First-principles data

r2SCAN meta-GGA predicts that the (110) facet of LaYInGa (space group F-43m, no. 216) (5.3 Å thick) has an E_surf of 0.89 J m⁻².

vdW-DF-C09 predicts that a gold atom occupying a bismuth lattice site in Pd3Bi3Sb (space group R-3, no. 148) (1 out of 12) (remark: doubtful: it includes the strain energy of another functional's geometry) has an energy of substitution of 0.45 eV.

DD-RSH-CAM gives a neutral hydrogen-site vacancy in CaAgRhH6 (space group F-43m, no. 216) (72-site supercell) a computed ε(lowest unoccupied) − ε(highest occupied) of 1.528 eV, a total spin moment per cell of 1 Bohr magnetons and a maximum local spin moment of 0.234 Bohr magnetons.

DFT (PBEsol) gives the (100) surface of Ta2Ni3 (space group P4/nmm) (4.7 Å film) a work function Φ of 4.33 eV.

PET-OMAD-S+D3(BJ) (machine-learned potential) gives N substituting for C (5-fold site) in Mg2C3 (space group C2/m) (1 in 36) an energy of substitution of -1.84 eV.

DFT-LDA predicts that AuHS (space group Aem2, no. 39) has a computed maximum bandgap in the neighbourhood of the Fermi energy of 1.659 eV and a computed ε(lowest unoccupied) − ε(highest occupied) of 1.659 eV.

r2SCAN meta-GGA gives a manganese atom occupying a chromium lattice site in WCr4Al (space group F-43m, no. 216) (1 out of 16) an energy of substitution of 0.04 eV.

DFT (PBEsol) gives the (11-20) facet of Hf4AuGaN2 (space group P-6m2, no. 187) (4.8 Å thick) a work function Φ of 3.67 eV.

EAM (force field) predicts that Ta2Co3Cu3 (space group Cm, no. 8) has a minimum optical phonon frequency ω_min at the Γ point (imaginary modes negative) of 84.09 cm-1.

DFT (PBEsol) predicts that LaIrAl2 (space group R3m, no. 160) has an E_f of -0.67 eV per atom.

r2SCAN meta-GGA gives V6GaRh (space group Pm-3, no. 200) a lattice parameter a of 4.751 Å, a calculated density of 7.404 g/cm^3, a mean NN distance of 2.428 Å and a mean interatomic distance between gallium and its 12 nearest neighbouring atoms of 2.661 Å.

DFT (PBEsol) predicts that the (100) facet of PbCdZn2Se4 (space group I-4, no. 82) (9.2 Å thick) has an E_surf of 0.31 J m⁻².